Computed values

amorphous InGaZnO_x (In/Ga/Zn molar ratio 2/1/1), O atom (bonded to 3 In and 1 Zn; 3.95 Å from the defect) at an O vacancy (charge 0; the missing O was bonded to 3 In and 1 Zn; nearest metals In at 1.8 Å, Zn at 2.1 Å, In at 2.3 Å, In at 2.3 Å and Ga at 3.3 Å) | r²SCAN (remark: such values missed their lab check; a learned potential made the glass) | ¹⁷O quadrupole coupling constant (C_Q) -3.00 MHz | EFG asymmetry parameter η 0.76
amorphous In-Ga-Zn oxide (In:Ga:Zn = 1:4:1), O atom (bonded to 3 Ga; 3.80 Å from the defect) at an O vacancy holding one H (charge +1; as H on metal; the missing O was bonded to 1 In and 2 Ga; nearest metals Ga at 1.8 Å, Ga at 1.9 Å, In at 2.4 Å, Ga at 3.2 Å and Ga at 3.5 Å) | HSE06 on r2SCAN geometries (remark: such values missed their lab check; a learned potential made the glass) | ¹⁷O quadrupole coupling constant (C_Q) 5.96 MHz
amorphous In-Ga-Zn oxide (In:Ga:Zn = 1:1:4), O atom (bonded to 1 Ga and 3 Zn; 3.70 Å from the defect) at interstitial H (charge -1; as a hydroxyl; nearest metals Zn at 2.5 Å, Zn at 2.7 Å, Zn at 2.8 Å, Zn at 2.8 Å and Ga at 3.0 Å) | HSE06 on r2SCAN geometries (remark: such values missed their lab check; a learned potential made the glass; metals trap two of the electrons, and in HSE06 such forms are almost never as stable as charge +1) | ¹⁷O quadrupole coupling constant (C_Q) -2.73 MHz
amorphous In-Ga-Zn oxide (In:Ga:Zn = 1:1:2), O atom (bonded to 1 In and 2 Ga; 2.87 Å from the defect) at interstitial H (charge +1; as a hydroxyl; nearest metals In at 2.7 Å, In at 2.8 Å, Zn at 2.9 Å, Zn at 2.9 Å and Ga at 3.1 Å) | r²SCAN (remark: such values missed their lab check; a learned potential made the glass) | ¹⁷O quadrupole coupling constant (C_Q) 6.21 MHz | EFG asymmetry parameter η 0.08
Ga-Zn-O in the amorphous phase (Ga:Zn at. ratio 2:1), O atom (bonded to 2 Ga and 1 Zn; 2.92 Å from the defect) at an O vacancy with one H 3.5 Å away (charge -1; as H on metal; the missing O was bonded to 2 Ga and 1 Zn; the metals nearest to the vacant site are Ga at 1.3 Å, Ga at 1.8 Å, Zn at 2.1 Å, Ga at 3.2 Å and Ga at 3.5 Å) | r²SCAN (remark: such values missed their lab check; a learned potential made the glass; metals trap two of the electrons) | ¹⁷O quadrupole coupling constant (C_Q) 5.07 MHz | EFG asymmetry parameter η 0.48
amorphous InGaZnO_x (In/Ga/Zn molar ratio 2/3/1), O atom (bonded to 2 In, 1 Ga and 1 Zn; 3.13 Å from the defect) at an O vacancy (charge +2; the missing O was bonded to 1 In and 2 Ga; nearest metals Ga at 1.9 Å, In at 2.0 Å, Ga at 2.2 Å, In at 2.9 Å and Ga at 3.6 Å) | LAK on r2SCAN geometries (remark: such values missed their lab check; a learned potential made the glass; includes a lasting rearrangement of the glass) | ¹⁷O quadrupole coupling constant (C_Q) 2.83 MHz
In-Zn-O in the amorphous phase (In:Zn at. ratio 5:1), O atom (bonded to 3 In; 3.16 Å from the defect) at interstitial H (charge +1; as a hydroxyl; nearest metals In at 2.6 Å, In at 2.8 Å, In at 2.9 Å, In at 2.9 Å and In at 3.1 Å) | r²SCAN (remark: such values missed their lab check; a learned potential made the glass) | ¹⁷O quadrupole coupling constant (C_Q) 5.35 MHz | EFG asymmetry parameter η 0.18
In-Zn-O in the amorphous phase (In:Zn at. ratio 1:2), O atom (of a hydroxyl; neighbours Zn at 1.89 Å (which has 4 O), Zn at 1.94 Å (4 O), Zn at 2.05 Å (4 O); H at 1.060 Å; 1.06 Å from the defect) at interstitial H (charge +1; as a hydroxyl; nearest metals Zn at 2.4 Å, Zn at 2.4 Å, Zn at 2.5 Å, Zn at 2.6 Å and In at 2.6 Å) | LAK on r2SCAN geometries (remark: such values missed their lab check; a learned potential made the glass) | ¹⁷O quadrupole coupling constant (C_Q) -2.73 MHz | EFG asymmetry parameter η 0.20
Ga-Zn-O in the amorphous phase (Ga:Zn at. ratio 5:1), O atom (bonded to 3 Ga; to 2 Ga without the defect; 2.56 Å from the defect) at an O vacancy with one H 2.1 Å away (charge -1; as H on metal; the missing O was bonded to 3 Ga; the metals nearest to the vacant site are Ga at 1.5 Å, Ga at 1.6 Å, Ga at 2.1 Å, Ga at 3.2 Å and Zn at 3.3 Å) | LAK on r2SCAN geometries (remark: such values missed their lab check; a learned potential made the glass; metals trap two of the electrons) | ¹⁷O quadrupole coupling constant (C_Q) 4.78 MHz
amorphous InGaZnO4 (cooled at 270 K/ps), O atom (bonded to 1 In, 1 Ga and 1 Zn; 2.79 Å from the defect) at an O vacancy with one H 3.6 Å away (charge -1; as H on metal; the missing O was bonded to 2 In and 1 Ga; the metals nearest to the vacant site are Zn at 1.5 Å, In at 1.9 Å, Zn at 2.1 Å, Zn at 2.6 Å and Ga at 3.0 Å) | HSE06 on r2SCAN geometries (remark: such values missed their lab check; a learned potential made the glass; metals trap two of the electrons, and in HSE06 such forms are almost never as stable as charge +1; includes a lasting rearrangement of the glass) | ¹⁷O quadrupole coupling constant (C_Q) 6.37 MHz
amorphous InGaZnO_x (In/Ga/Zn molar ratio 4/1/1), O atom (bonded to 4 In; 3.96 Å from the defect) at interstitial H (charge -1; as a hydroxyl; nearest metals Zn at 2.4 Å, In at 2.5 Å, Zn at 2.7 Å, In at 2.8 Å and In at 3.0 Å) | LAK on r2SCAN geometries (remark: such values missed their lab check; a learned potential made the glass; it may ionize in a larger cell; metals trap two of the electrons, and in HSE06 such forms are almost never as stable as charge +1) | ¹⁷O quadrupole coupling constant (C_Q) -2.66 MHz
amorphous InGaZnO_x (In/Ga/Zn molar ratio 2/1/3), O atom (bonded to 1 In, 1 Ga and 1 Zn at 1.85 to 2.10 Å), defect-free, quenched sample 7 | r²SCAN (remark: such values missed their lab check; a learned potential made the glass) | ¹⁷O quadrupole coupling constant (C_Q) 4.12 MHz | EFG asymmetry parameter η 0.03
In-Ga-O in the amorphous phase (In:Ga at. ratio 1:1), O atom (bonded to 1 In and 2 Ga; 2.72 Å from the defect) at an O vacancy holding two H (charge 0; as two H on metals; the missing O was bonded to 2 In and 1 Ga; nearest metals Ga at 1.7 Å, In at 2.2 Å, In at 2.2 Å, In at 3.6 Å and Ga at 3.7 Å) | HSE06 on r2SCAN geometries (remark: such values missed their lab check; a learned potential made the glass) | ¹⁷O quadrupole coupling constant (C_Q) 5.00 MHz
amorphous InGaZnO_x (In/Ga/Zn molar ratio 5/1/3), O atom (bonded to 3 In and 2 Zn; to 2 In and 2 Zn without the defect; 2.80 Å from the defect) at an O vacancy with one H 3.7 Å away (charge +1; as H on metal; the missing O was bonded to 3 In and 1 Zn; the metals nearest to the vacant site are Zn at 1.6 Å, In at 2.1 Å, In at 2.6 Å, Zn at 3.0 Å and In at 3.0 Å) | HSE06 on r2SCAN geometries (remark: such values missed their lab check; a learned potential made the glass) | ¹⁷O quadrupole coupling constant (C_Q) -1.81 MHz
In-Ga-O in the amorphous phase (In:Ga at. ratio 3:1), O atom (bonded to 2 In and 2 Ga; 3.68 Å from the defect) at an O vacancy holding two H (charge +2; as one H on metal and a hydroxyl; the missing O was bonded to 2 In and 2 Ga; nearest metals Ga at 1.8 Å, In at 2.4 Å, Ga at 2.4 Å, In at 2.4 Å and Ga at 3.4 Å) | HSE06 on r2SCAN geometries (remark: such values missed their lab check; a learned potential made the glass) | ¹⁷O quadrupole coupling constant (C_Q) 3.48 MHz
amorphous In-Ga-Zn oxide (In:Ga:Zn = 1:2:1), O atom (bonded to 1 In, 1 Ga and 2 Zn; 2.59 Å from the defect) at interstitial H (charge -1; as H on metal; nearest metals Ga at 1.6 Å, Zn at 2.6 Å, Ga at 2.8 Å, Zn at 2.9 Å and In at 3.0 Å) | HSE06 on r2SCAN geometries (remark: such values missed their lab check; a learned potential made the glass; usually not the lowest form at this charge; includes a lasting rearrangement of the glass; the sign means little, as η is near 1) | ¹⁷O quadrupole coupling constant (C_Q) 2.69 MHz
In-Ga-O in the amorphous phase (In:Ga at. ratio 2:1), O atom (bonded to 2 In and 2 Ga; 2.88 Å from the defect) at an O vacancy holding one H (charge +1; as H on metal; the missing O was bonded to 2 In and 2 Ga; nearest metals In at 1.9 Å, Ga at 2.0 Å, In at 2.1 Å, Ga at 2.9 Å and Ga at 3.6 Å) | r²SCAN (remark: such values missed their lab check; a learned potential made the glass; includes a lasting rearrangement of the glass; the sign means little, as η is near 1) | ¹⁷O quadrupole coupling constant (C_Q) 1.54 MHz | EFG asymmetry parameter η 0.96
amorphous InGaZnO_x (In/Ga/Zn molar ratio 3/1/1), O atom (bonded to 4 In; 3.92 Å from the defect) at an O vacancy holding two H (charge +2; as one H on metal and a hydroxyl; the missing O was bonded to 2 In and 1 Ga; nearest metals Ga at 1.7 Å, In at 2.3 Å, In at 2.9 Å, In at 3.3 Å and Zn at 3.4 Å) | LAK on r2SCAN geometries (remark: such values missed their lab check; a learned potential made the glass; includes a lasting rearrangement of the glass) | ¹⁷O quadrupole coupling constant (C_Q) -1.65 MHz
Ga-Zn-O in the amorphous phase (Ga:Zn at. ratio 1:1), O atom (bonded to 2 Ga and 1 Zn at 1.82 to 1.93 Å), defect-free, quenched sample 5 | HSE06 on r2SCAN geometries (remark: such values missed their lab check; a learned potential made the glass; the sign means little, as η is near 1) | ¹⁷O quadrupole coupling constant (C_Q) 4.97 MHz
In-Ga-O in the amorphous phase (In:Ga at. ratio 1:2), O atom (bonded to 1 In and 2 Ga; 2.59 Å from the defect) at interstitial H (charge -1; as H on metal; nearest metals Ga at 1.7 Å, In at 1.9 Å, In at 2.4 Å, Ga at 2.9 Å and Ga at 3.4 Å) | HSE06 on r2SCAN geometries (remark: such values missed their lab check; a learned potential made the glass; usually not the lowest form at this charge) | ¹⁷O quadrupole coupling constant (C_Q) 5.54 MHz
amorphous In-Ga-Zn oxide (In:Ga:Zn = 1:3:6), O atom (bonded to 4 Zn; 3.20 Å from the defect) at interstitial H (charge +1; as a hydroxyl; nearest metals Zn at 2.3 Å, Zn at 2.4 Å, Zn at 2.8 Å, Zn at 2.9 Å and In at 2.9 Å) | r²SCAN (remark: such values missed their lab check; a learned potential made the glass) | ¹⁷O quadrupole coupling constant (C_Q) -1.02 MHz | EFG asymmetry parameter η 0.64
amorphous InGaZnO_x (In/Ga/Zn molar ratio 10/1/1), O atom (bonded to 3 In; 3.63 Å from the defect) at interstitial H (charge -1; as a hydroxyl; nearest metals In at 2.4 Å, In at 2.5 Å, In at 2.7 Å, In at 2.9 Å and Ga at 3.2 Å) | LAK on r2SCAN geometries (remark: such values missed their lab check; a learned potential made the glass; it may ionize in a larger cell; metals trap two of the electrons, and in HSE06 such forms are almost never as stable as charge +1; includes a lasting rearrangement of the glass) | ¹⁷O quadrupole coupling constant (C_Q) 3.12 MHz
In-Zn-O in the amorphous phase (In:Zn at. ratio 2:1), O atom (bonded to 4 In; 3.63 Å from the defect) at an O vacancy holding two H (charge +2; as one H on metal and a hydroxyl; the missing O was bonded to 4 In; nearest metals In at 1.9 Å, In at 2.4 Å, In at 2.5 Å, In at 2.9 Å and Zn at 3.5 Å) | r²SCAN (remark: such values missed their lab check; a learned potential made the glass) | ¹⁷O quadrupole coupling constant (C_Q) -2.35 MHz | EFG asymmetry parameter η 0.51
amorphous form of Ga2O3, O atom (bonded to 3 Ga; 3.63 Å from the defect) at interstitial H (charge +1; as a hydroxyl; nearest metals Ga at 2.4 Å, Ga at 2.4 Å, Ga at 2.6 Å, Ga at 2.7 Å and Ga at 3.4 Å) | r²SCAN (remark: such values missed their lab check; a learned potential made the glass) | ¹⁷O quadrupole coupling constant (C_Q) 7.09 MHz | EFG asymmetry parameter η 0.16